Computed values

## a-In–Ga–Zn–O with cation ratio In:Ga:Zn = 1:4:1, O atom (bonded to 1 In and 2 Ga; 2.78 Å from the defect) at an O vacancy with one H 3.1 Å away (charge -1; as H on metal; the missing O was bonded to 3 Ga; the metals nearest to the vacant site are Ga at 1.6 Å, Ga at 2.3 Å, Ga at 2.6 Å, Ga at 3.0 Å and Zn at 3.2 Å)
r2SCAN meta-GGA results
remark: such values missed their lab check; a learned potential made the glass; it may ionize in a larger cell; metals trap two of the electrons, and in HSE06 such forms are almost never as stable as charge +1; includes a lasting rearrangement of the glass
quadrupole coupling C_Q of ¹⁷O: 5.55 MHz
field-gradient asymmetry η: 0.21

## amorphous indium-zinc oxide (1:2 In:Zn), O atom (bonded to 1 In and 3 Zn at 1.90 to 2.35 Å), melt-quench model no. 5, without defects
r2SCAN meta-GGA results
remark: such values missed their lab check; a learned potential made the glass
quadrupole coupling C_Q of ¹⁷O: -1.28 MHz
field-gradient asymmetry η: 0.67

## a-In–Ga–Zn–O with cation ratio In:Ga:Zn = 1:1:4, O atom (bonded to 2 In and 1 Zn; to 2 In and 2 Zn without the defect; 3.18 Å from the defect) at an O vacancy (charge +2; the missing O was bonded to 1 In, 1 Ga and 2 Zn; nearest metals Zn at 2.6 Å, In at 2.6 Å, Ga at 2.7 Å, Zn at 2.8 Å and Ga at 3.2 Å)
HSE06 on r2SCAN geometries results
remark: such values missed their lab check; a learned potential made the glass; the sign means little, as η is near 1
quadrupole coupling C_Q of ¹⁷O: 4.42 MHz

## amorphous In-Ga-Zn oxide (In:Ga:Zn = 5:1:3), O atom (bonded to 3 In and 1 Zn; 3.04 Å from the defect) at an O vacancy with one H 2.4 Å away (charge -1; as H on metal; the missing O was bonded to 2 In, 1 Ga and 1 Zn; the metals nearest to the vacant site are In at 1.5 Å, In at 1.8 Å, Zn at 2.6 Å, Ga at 2.9 Å and Zn at 3.7 Å)
HSE06 on r2SCAN geometries results
remark: such values missed their lab check; a learned potential made the glass; it may ionize in a larger cell; metals trap two of the electrons, and in HSE06 such forms are almost never as stable as charge +1
quadrupole coupling C_Q of ¹⁷O: -1.63 MHz

## a-In–Ga–Zn–O with cation ratio In:Ga:Zn = 3:2:1, O atom (bonded to 3 In at 2.08 to 2.16 Å), melt-quench model no. 3, without defects
r2SCAN meta-GGA results
remark: such values missed their lab check; a learned potential made the glass
quadrupole coupling C_Q of ¹⁷O: 4.92 MHz
field-gradient asymmetry η: 0.47

## amorphous indium-zinc oxide (5:1 In:Zn), O atom (bonded to 1 In and 3 Zn at 1.97 to 2.29 Å), melt-quench model no. 6, without defects
r2SCAN meta-GGA results
remark: such values missed their lab check; a learned potential made the glass
quadrupole coupling C_Q of ¹⁷O: -1.03 MHz
field-gradient asymmetry η: 0.43

## a-In–Ga–Zn–O with cation ratio In:Ga:Zn = 4:1:1, O atom (bonded to 3 In and 1 Zn at 2.04 to 2.19 Å), melt-quench model no. 7, without defects
HSE06 on r2SCAN geometries results
remark: such values missed their lab check; a learned potential made the glass
quadrupole coupling C_Q of ¹⁷O: -2.21 MHz

## amorphous In-Zn oxide (In:Zn = 2:1), O atom (bonded to 2 In and 2 Zn; 2.72 Å from the defect) at an O vacancy holding two H (charge +2; as one H on metal and a hydroxyl; the missing O was bonded to 4 In; nearest metals In at 1.9 Å, In at 2.4 Å, In at 2.5 Å, In at 2.9 Å and Zn at 3.5 Å)
r2SCAN meta-GGA results
remark: such values missed their lab check; a learned potential made the glass
quadrupole coupling C_Q of ¹⁷O: 3.99 MHz
field-gradient asymmetry η: 0.78

## amorphous indium-zinc oxide (1:1 In:Zn), O atom (bonded to 3 In and 1 Zn; 2.98 Å from the defect) at interstitial H (charge +1; as a hydroxyl; nearest metals Zn at 2.2 Å, In at 2.6 Å, In at 2.7 Å, In at 2.7 Å and In at 2.9 Å)
LAK on r2SCAN geometries results
remark: such values missed their lab check; a learned potential made the glass
quadrupole coupling C_Q of ¹⁷O: 3.19 MHz

## amorphous Ga-Zn oxide (Ga:Zn = 1:5), O atom (bonded to 4 Zn; 2.86 Å from the defect) at an O vacancy with one H 2.6 Å away (charge -1; as H on metal; the missing O was bonded to 1 Ga and 2 Zn; the metals nearest to the vacant site are Zn at 1.4 Å, Zn at 1.5 Å, Zn at 1.8 Å, Ga at 2.5 Å and Zn at 2.9 Å)
LAK on r2SCAN geometries results
remark: such values missed their lab check; a learned potential made the glass; it may ionize in a larger cell; metals trap two of the electrons, and in HSE06 such forms are almost never as stable as charge +1
quadrupole coupling C_Q of ¹⁷O: -2.38 MHz

## amorphous indium-gallium oxide (2:1 In:Ga), O atom (bonded to 4 In; 2.61 Å from the defect) at an O vacancy with one H 4.3 Å away (charge -1; as H on metal; the missing O was bonded to 2 In and 1 Ga; the metals nearest to the vacant site are In at 1.8 Å, In at 2.0 Å, In at 2.2 Å, In at 2.3 Å and In at 3.8 Å)
r2SCAN meta-GGA results
remark: such values missed their lab check; a learned potential made the glass; it may ionize in a larger cell; metals trap two of the electrons, and in HSE06 such forms are almost never as stable as charge +1
quadrupole coupling C_Q of ¹⁷O: 3.24 MHz
field-gradient asymmetry η: 0.36

## amorphous Ga$_2$O$_3$, O atom (bonded to 3 Ga; 2.99 Å from the defect) at an O vacancy holding two H (charge +2; as one H on metal and a hydroxyl; the missing O was bonded to 3 Ga; nearest metals Ga at 1.9 Å, Ga at 2.3 Å, Ga at 2.5 Å, Ga at 2.7 Å and Ga at 2.9 Å)
HSE06 on r2SCAN geometries results
remark: such values missed their lab check; a learned potential made the glass
quadrupole coupling C_Q of ¹⁷O: 5.90 MHz

## InGaZnO$_4$ (amorphous, quench rate = 3 K/ps), O atom (bonded to 3 In and 1 Ga; 2.59 Å from the defect) at an O vacancy with one H 3.6 Å away (charge -1; as H on metal; the missing O was bonded to 2 In and 1 Zn; the metals nearest to the vacant site are Zn at 1.4 Å, Ga at 1.5 Å, In at 2.4 Å, Zn at 2.9 Å and Zn at 3.5 Å)
r2SCAN meta-GGA results
remark: such values missed their lab check; a learned potential made the glass; metals trap two of the electrons, and in HSE06 such forms are almost never as stable as charge +1
quadrupole coupling C_Q of ¹⁷O: -2.18 MHz
field-gradient asymmetry η: 0.57

## amorphous gallium-zinc oxide (1:2 Ga:Zn), O atom (bonded to 4 Zn; 3.20 Å from the defect) at interstitial H (charge +1; as a hydroxyl; nearest metals Ga at 2.5 Å, Zn at 2.5 Å, Zn at 2.8 Å, Ga at 3.0 Å and Zn at 3.3 Å)
LAK on r2SCAN geometries results
remark: such values missed their lab check; a learned potential made the glass; includes a lasting rearrangement of the glass
quadrupole coupling C_Q of ¹⁷O: -2.02 MHz

## amorphous In-Ga-Zn oxide (In:Ga:Zn = 1:3:2), O atom (bonded to 1 In, 2 Ga and 1 Zn at 1.98 to 2.23 Å), defect-free, quenched sample 8
HSE06 on r2SCAN geometries results
remark: such values missed their lab check; a learned potential made the glass
quadrupole coupling C_Q of ¹⁷O: 2.31 MHz

## a-In–Ga–Zn–O with cation ratio In:Ga:Zn = 3:1:2, O atom (bonded to 3 In and 1 Zn; to 2 In, 1 Ga and 1 Zn without the defect; 3.72 Å from the defect) at interstitial H (charge +1; as a hydroxyl; nearest metals Zn at 2.4 Å, Zn at 2.5 Å, Zn at 2.7 Å, Zn at 2.8 Å and Ga at 3.1 Å)
HSE06 on r2SCAN geometries results
remark: such values missed their lab check; a learned potential made the glass
quadrupole coupling C_Q of ¹⁷O: 3.47 MHz

## a-In–Ga–Zn–O with cation ratio In:Ga:Zn = 1:2:1, O atom (bonded to 1 In and 2 Ga at 1.85 to 2.16 Å), melt-quench model no. 7, without defects
HSE06 on r2SCAN geometries results
remark: such values missed their lab check; a learned potential made the glass
quadrupole coupling C_Q of ¹⁷O: 5.97 MHz

## amorphous indium-gallium oxide (1:5 In:Ga), O atom (bonded to 1 In and 2 Ga at 1.84 to 2.12 Å), melt-quench model no. 8, without defects
r2SCAN meta-GGA results
remark: such values missed their lab check; a learned potential made the glass
quadrupole coupling C_Q of ¹⁷O: 5.00 MHz
field-gradient asymmetry η: 0.88

## a-In–Ga–Zn–O with cation ratio In:Ga:Zn = 3:1:1, O atom (bonded to 1 In, 2 Ga and 1 Zn; 2.73 Å from the defect) at an O vacancy holding one H (charge +1; as H on metal; the missing O was bonded to 2 In, 1 Ga and 1 Zn; nearest metals Ga at 1.7 Å, In at 2.2 Å, In at 2.3 Å, Zn at 2.7 Å and Ga at 3.2 Å)
HSE06 on r2SCAN geometries results
remark: such values missed their lab check; a learned potential made the glass; includes a lasting rearrangement of the glass
quadrupole coupling C_Q of ¹⁷O: -4.03 MHz

## a-In–Ga–Zn–O with cation ratio In:Ga:Zn = 2:3:1, O atom (bonded to 1 In and 2 Ga; 3.06 Å from the defect) at an O vacancy (charge +2; the missing O was bonded to 2 Ga and 1 Zn; nearest metals Ga at 2.0 Å, Zn at 2.1 Å, Zn at 2.7 Å, Ga at 3.2 Å and Ga at 3.2 Å)
LAK on r2SCAN geometries results
remark: such values missed their lab check; a learned potential made the glass; includes a lasting rearrangement of the glass
quadrupole coupling C_Q of ¹⁷O: -3.93 MHz

## amorphous indium-gallium oxide (1:2 In:Ga), O atom (bonded to 3 In and 1 Ga; 3.84 Å from the defect) at an O vacancy (charge +2; the missing O was bonded to 1 In and 2 Ga; nearest metals Ga at 1.8 Å, In at 2.1 Å, Ga at 2.6 Å, Ga at 3.2 Å and In at 3.3 Å)
r2SCAN meta-GGA results
remark: such values missed their lab check; a learned potential made the glass; includes a lasting rearrangement of the glass
quadrupole coupling C_Q of ¹⁷O: 2.83 MHz
field-gradient asymmetry η: 0.68

## a-In–Ga–Zn–O with cation ratio In:Ga:Zn = 1:3:6, O atom (bonded to 2 Ga and 2 Zn; 3.44 Å from the defect) at an O vacancy holding one H (charge +1; as H on metal; the missing O was bonded to 1 Ga and 3 Zn; nearest metals Zn at 1.6 Å, Ga at 2.3 Å, Zn at 2.5 Å, Ga at 3.0 Å and Zn at 3.2 Å)
LAK on r2SCAN geometries results
remark: such values missed their lab check; a learned potential made the glass
quadrupole coupling C_Q of ¹⁷O: 3.56 MHz

## amorphous In-Ga oxide (In:Ga = 3:1), O atom (bonded to 2 In and 1 Ga; 2.95 Å from the defect) at an O vacancy holding one H (charge -1; as H on metal; the missing O was bonded to 3 In and 1 Ga; nearest metals In at 2.1 Å, In at 2.2 Å, Ga at 2.5 Å, In at 2.7 Å and In at 3.6 Å)
r2SCAN meta-GGA results
remark: such values missed their lab check; a learned potential made the glass; it may ionize in a larger cell; metals trap two of the electrons, and in HSE06 such forms are almost never as stable as charge +1
quadrupole coupling C_Q of ¹⁷O: 5.06 MHz
field-gradient asymmetry η: 0.27

## amorphous gallium-zinc oxide (2:1 Ga:Zn), O atom (bonded to 1 Ga and 2 Zn at 1.86 to 2.00 Å), melt-quench model no. 3, without defects
r2SCAN meta-GGA results
remark: such values missed their lab check; a learned potential made the glass
quadrupole coupling C_Q of ¹⁷O: 4.41 MHz
field-gradient asymmetry η: 0.52